Calculated properties

formula	space group	system	functional	remark	result
trigonal I2PbTb2	P-3m1	-	r2SCAN+rVV10	-	cell volume per atom 35.6 Å3/atom
zinc-blende InN	-	Al_i	r²SCAN	-	binding energy for single-Al insertion -1.21 eV; intercalation voltage for one added Al atom -0.40 V; ΔV_rel(Al_i) 21.5 Å3; change in total cell magnetisation on addition of one aluminum atom 0.00 Bohr magnetons
Ag2HgSnTeSe3	P1	-	r2SCAN+rVV10	-	B0 27 GPa
orthorhombic Cd2MgO4Zn	Imma	-	HSE06	-	calculated band-gap energy 1.96 eV
Mg16Co15SnGe16	I-42m	-	PBEsol	-	density ρ 5.73 g/cm³; formation energy ΔEcp relative to the most competing phases 39 meV atom⁻¹; density of states at the Fermi energy 0.57 per eV per atom
triclinic Nb3O24Sc11	P1	-	G0W0@r2SCAN	-	calculated Eg^QP (G₀W₀) 5.18 eV
Cu2ZnSiTe2S2	C2	-	an optimally tuned hybrid (PBE-based, with a spin-orbit correction)	-	calculated band gap indirectness (E_dir − Eg) from the optimally tuned hybrid 0.01 eV
rhombohedral O12WY6	R-3	-	HSE06	-	calculated direct gap Eg^dir 4.63 eV
Pt9Ag17As	R3m	-	PBEsol	-	modulus of rigidity 48 GPa; elastic modulus 130 GPa
tetragonal Bi2HgPu	P4/mmm	-	r²SCAN	-	cell volume per atom 27.9 Å3/atom
In6WO12	R-3	-	r²SCAN	-	density ρ 7.55 g/cm³; formation energy ΔEcp relative to the most competing phases 7 meV atom⁻¹; cohesive energy Ec 4.89 eV atom⁻¹
orthorhombic HgKS3Tm	Cmcm	-	HSE06	4f levels left out	calculated direct gap Eg^dir 2.95 eV; calculated band gap with SOC 2.90 eV
La3Cu2Si3	Cmcm	(010) surface	r²SCAN	-	work function φ 2.87 eV
Zr2RuGa3	P63/mmc	(10-11) surface	r2SCAN+rVV10	-	surface energy per unit area 2.01 J m-2
orthorhombic Al5CoGd	Cmcm	-	r2SCAN+rVV10	-	density ρ 4.51 g/cm³; formation energy ΔEcp relative to the most competing phases 258 meV atom⁻¹; cohesive energy Ec 4.20 eV atom⁻¹; density of states at the Fermi energy 0.48 per eV per atom
trigonal Ag8Al7O16Zn	P-3m1	-	r2SCANh	-	net magnetization 0.03 μB per atom